DFT results

Compound & Space group & System & Method & Density of states within about 0.4 eV of the Fermi energy [states/eV per atom] & Spin polarization P close to the Fermi level [%] & Largest local magnetic moment (spin contribution) [μB] \\
\hline
CoNi4Cu3 & P3m1 & Ag on the Cu site (next to 3 Co and 9 Cu), dopant: Ag, 8.33% & r2SCAN & 0.882 & -64.97 & 1.952 \\